First-principles data

crystal & system & method & remark & result \\
\hline
gaseous Ga(Me-amd) & name: (N,N'-dimethylacetamidinato)gallium & PBE0-D3(BJ)//ωB97X-D3(BJ) & not checked against measurements; the ion is at best metastable & VDE of the rearranged anion 0.35 eV \\
gaseous CdO & name: cadmium monoxide & CCSD(T)//ωB97X-D3(BJ) & not checked against measurements & E(neutral) − E(anion) at the anion's equilibrium geometry 2.10 eV \\
gaseous V(NMe2)4 & name: tetrakis(dimethylamido)vanadium & B2GP-PLYP-D3(BJ)//ωB97X-D3(BJ) & not checked against measurements; spin-contaminated & E(neutral) − E(anion) at the anion's equilibrium geometry 0.62 eV \\
gaseous Ru(allyl) & name: (allyl)ruthenium & r²SCAN-D4//ωB97X-D3(BJ) & not checked against measurements; a ground state's spin is unsure; lacks the spin-orbit correction; not a one-electron transition, so may not be a spectrum's first strong band & E(neutral) − E(anion) at the anion's equilibrium geometry 0.48 eV \\
gaseous NiCl & name: nickel monochloride & B2GP-PLYP-D3(BJ)//ωB97X-D3(BJ) & not checked against measurements; the double hybrid and the other functionals disagree; a ground state's spin is unsure; not a one-electron transition, so may not be a spectrum's first strong band & E(neutral) − E(anion) at the anion's equilibrium geometry 0.90 eV \\
gaseous SiF3(OSiMe3) & name: trifluoro(trimethylsiloxy)silane & r²SCAN-D4//ωB97X-D3(BJ) & not checked against measurements; the ion is at best metastable & E(neutral) − E(anion) at the anion's equilibrium geometry 2.20 eV \\
gaseous CuCp(C2H4) & name: (cyclopentadienyl)(ethylene)copper & B2GP-PLYP-D3(BJ)//ωB97X-D3(BJ) & not checked against measurements; the ion is at best metastable & VDE of the rearranged anion 0.59 eV \\
gaseous RuMeF3 & name: trifluoro(methyl)ruthenium & B2GP-PLYP-D3(BJ)//ωB97X-D3(BJ) & not checked against measurements & E(neutral) − E(anion) at the anion's equilibrium geometry 3.91 eV \\
gaseous RhCp(SMe2) & name: (cyclopentadienyl)(dimethyl sulfide)rhodium & PBE0-D3(BJ)//ωB97X-D3(BJ) & not checked against measurements; lacks the spin-orbit correction & E(neutral) − E(anion) at the anion's equilibrium geometry 0.94 eV \\
gaseous TiCl3(NHMe) & name: trichloro(methylamido)titanium & CCSD(T)//ωB97X-D3(BJ) & not checked against measurements; a large triples correction & E(neutral) − E(anion) at the anion's equilibrium geometry 2.40 eV \\
gaseous pyridazine & - & CCSD(T)//ωB97X-D3(BJ) & not checked against measurements; more diffuse functions might bind the anion more; the ion is at best metastable & E(neutral) − E(anion) at the anion's equilibrium geometry -0.05 eV \\
gaseous NiCl2(cod) & name: dichloro(1,5-cyclooctadiene)nickel & PBE0-D3(BJ)//ωB97X-D3(BJ) & not checked against measurements; the double hybrid and the other functionals disagree & E(neutral) − E(anion) at the anion's equilibrium geometry 2.55 eV \\
gaseous PtOCl & name: chlorooxoplatinum & r²SCAN-D4//ωB97X-D3(BJ) & not checked against measurements & E(neutral) − E(anion) at the anion's equilibrium geometry 3.79 eV \\
gaseous Al2Me6 & name: trimethylaluminium dimer & ωB97M-V//ωB97X-D3(BJ) & not checked against measurements; unsure, as CCSD(T) disagrees & VDE of the rearranged anion 2.31 eV \\
gaseous CoBr(CO)3 & name: bromotricarbonylcobalt & ωB97M-V//ωB97X-D3(BJ) & not checked against measurements & E(neutral) − E(anion) at the anion's equilibrium geometry 2.40 eV \\
gaseous CoCp(N2) & name: (cyclopentadienyl)(dinitrogen)cobalt & PBE0-D3(BJ)//ωB97X-D3(BJ) & not checked against measurements; not a one-electron transition, so may not be a spectrum's first strong band & E(neutral) − E(anion) at the anion's equilibrium geometry 0.73 eV \\